Computed values

With ωB97M-V/SMD//B3LYP-D4 with no outer waters, we obtain for [Mo(C₆H₄O₂)(OH)₂(H₂O)₂] in water (distorted octahedral, triplet, ligand bound by 2 phenolic O; ligand, in any protonation state: catecholate) a lowest Wiberg bond order from Mo to the ligand's phenolic O of 0.60, a highest Wiberg bond order from Mo to the ligand's phenolic O of 0.64, a lowest Wiberg bond order from Mo to hydroxide of 0.76, a highest Wiberg bond order from Mo to hydroxide of 0.85, a lowest Wiberg bond order from Mo to water of 0.23 and a highest Wiberg bond order from Mo to water of 0.28.